Q: What does r²SCAN+rVV10 give for the reaction O-H* + Al(iBu)3 → O-Al(iBu)2* + isobutane (Al(iBu)3 = triisobutylaluminium) on methylated amorphous SiO2 (a model of SiOCH), with 2.8 Si-CH3 and 1.4 OH per nm² (1.45 nm² cell) (remark: one patch of a glass that a learned potential made; the slab may have a lower form)?
A: The q_Bader of the reacting O atom at the transition state is -1.57 e, the q_Bader of the reacting H atom at the transition state is 0.54 e, the q_Bader of the reacting Al atom at the transition state is 2.40 e and the q_Bader of the reacting C atom at the transition state is -0.66 e.

Q: What does r²SCAN+rVV10 give for the reaction C4H9S* → C4H8 + S* + H* at a full inhibitor layer of butanethiol (bound by BuSH + OH* → C4H9S* + H2O; 3.0 per nm²) on hydroxylated m-ZrO2(-111) slab carrying 4.5 bridging OH per nm² (in-plane cell area 1.33 nm²)?
A: The q_Bader of the reacting O atom at the transition state is -1.33 e, the q_Bader of the reacting S atom at the transition state is -0.95 e and the q_Bader of the reacting H atom at the transition state is 0.56 e.

Task: estimate the r²SCAN+rVV10 result for the reaction O-H* + WF6 → O-WF5* + HF at a full inhibitor layer of bis(dimethylamino)dimethylsilane (bound by SiMe2(NMe2)2 + H* → SiC4H12N* + C2H7N; 1.8 per nm²) on OH-terminated amorphous Al2O3 (7.2 OH nm⁻²) (in-plane cell area 1.11 nm²) (remark: one patch of a glass that a learned potential made; the slab has a lower form).
Answer: q_Bader of the reacting O atom at the transition state -1.25 e, q_Bader of the reacting H atom at the transition state 0.68 e, q_Bader of the reacting W atom at the transition state 3.39 e and q_Bader of the reacting F atom at the transition state -0.70 e

Q: What does r²SCAN+rVV10 give for the etch step *MoO + *O → MoO2(g) (the Mo is an adatom, and takes O from the terrace) on Mo(110) + 3.6 O nm⁻² (terrace) (1.12 nm² slab cell)?
A: The q_Bader(O, reacting atom) at the TS is -1.15 e.

Task: estimate the r²SCAN+rVV10 result for the reaction O-H* + HfI4 → O-HfI3* + HI at a full inhibitor layer of acetylacetone (enol) (bound by Hacac + OH* → C5H7O2* + H2O; 3.3 per nm²), less one molecule per cell, on amorphous HfO2 with 6.7 OH per nm² (1.19 nm² cell) (remark: an unconfirmed saddle; one patch of a glass that a learned potential made).
Answer: q_Bader of the reacting O atom at the transition state -1.26 e, q_Bader of the reacting H atom at the transition state 0.09 e, q_Bader of the reacting Hf atom at the transition state 2.38 e and q_Bader of the reacting I atom at the transition state -0.06 e

Task: estimate the r²SCAN+rVV10 result for the reaction O-H* + MoO2Cl2 → O-MoO2Cl* + HCl at a full inhibitor layer of bis(dimethylamino)dimethylsilane (bound by SiMe2(NMe2)2 + H* → SiC4H12N* + C2H7N; 3.1 per nm²), less one molecule per cell, on OH-terminated amorphous Ta2O5 (4.7 OH nm⁻²) (in-plane cell area 1.27 nm²) (remark: one patch of a glass that a learned potential made; the slab has a lower form).
Answer: q_Bader of the reacting O atom at the transition state -1.20 e, q_Bader of the reacting H atom at the transition state 0.53 e, q_Bader of the reacting Mo atom at the transition state 2.56 e and q_Bader of the reacting Cl atom at the transition state -0.57 e

Task: estimate the r²SCAN+rVV10 result for the reaction [C5H7O2]* + Mo(CO)6 → [C5H7O2]Mo(CO)5* + CO at a full inhibitor layer of acetylacetone (enol) (bound by Hacac + NH2* → C5H7O2* + NH3; 3.4 per nm²) on NH2/NH-terminated amorphous Si3N4 (4.3 NH2/nm², 4.3 NH/nm²) (in-plane cell area 1.16 nm²) (remark: one patch of a glass that a learned potential made; the slab has a lower form).
Answer: q_Bader of the reacting O atom at the transition state -1.21 e, q_Bader of the reacting Mo atom at the transition state 1.46 e and q_Bader of the reacting C atom at the transition state 1.16 e

Q: What does r²SCAN+rVV10 give for the reaction O-H* + MoCl5 → O-MoCl4* + HCl at a full inhibitor layer of 3-hexyne (bound by hexyne + H* → C6H11*; 2.7 per nm²), less one molecule per cell, on OH-terminated amorphous TiO2 (4.1 OH nm⁻²) (in-plane cell area 1.46 nm²) (remark: an unconfirmed saddle; its electronic state is in doubt; one patch of a glass that a learned potential made)?
A: The q_Bader of the reacting O atom at the transition state is -1.09 e, the q_Bader of the reacting H atom at the transition state is 0.52 e, the q_Bader of the reacting Mo atom at the transition state is 2.17 e and the q_Bader of the reacting Cl atom at the transition state is -0.52 e.

Task: estimate the r²SCAN+rVV10 result for the reaction Ru(tmm)(CO)3 → Ru(tmm)(CO)2* + CO (Ru(tmm)(CO)3 = tricarbonyl(trimethylenemethane)ruthenium) at a full inhibitor layer of butylphosphonic acid (bound by BuPO3H2 + OH* → PC4H10O3* + H2O; 1.4 per nm²) on amorphous WO3 with 4.1 × 10¹⁴ OH/cm² (model of W native oxide) (in-plane cell area 1.46 nm²) (remark: an unconfirmed saddle; one patch of a glass that a learned potential made).
Answer: q_Bader of the reacting O atom at the transition state -1.14 e, q_Bader of the reacting Ru atom at the transition state 0.86 e and q_Bader of the reacting C atom at the transition state 1.15 e